Compound & Symmetry & System & Functional & Remark & Result \\
\hline
Mg$_{2}$VN$_{3}$ & Cmc2$_{1}$, no. 36 & vacant Mg site & r2SCAN with HSE06 band edges & - & unpaired electrons (charge +3) 1; unpaired electrons (charge -1) 1; unpaired electrons (charge -2) 0.00 \\
Sr$_{2}$Al$_{6}$O$_{11}$ & Pnnm, no. 58 & La atom occupying a Sr lattice site, Wyckoff position 4g (0.38, 0.64, 0) & r2SCAN with HSE06 band edges & further charges may be stable & unpaired electrons (charge +1) 0.00; unpaired electrons (charge 0) 1 \\